DFT results

[r2SCAN+rVV10] a free-standing (001) film of 4 cation layers cut from tetragonal (P42/nmc) HfO2, indexed on a 3.6 × 3.6 × 5.2 Å cell, with 2 × (O replaced by 2 F) on each face per 25 Å² cell (remark: not checked against measurements; the film left that phase as it relaxed, and what it became depends on the search): ⟨dM–F⟩ for surface μ_2-F = 2.12 Å, ⟨q_Bader⟩ of surface F_2c = -0.73 e
[DFT-r2SCAN] reduced-density amorphous InGaZnO₄ (ρ = 4.75 g cm⁻³), O atom (bonded to 2 Ga and 1 Zn; 3.84 Å from the defect) at interstitial H (charge +1; as a hydroxyl; nearest metals Zn at 2.6 Å, Zn at 2.6 Å and In at 3.1 Å) (remark: such values missed their lab check; a learned potential made the glass): nuclear quadrupole coupling constant C_Q of ¹⁷O = 4.77 MHz, electric-field-gradient (EFG) asymmetry η = 0.35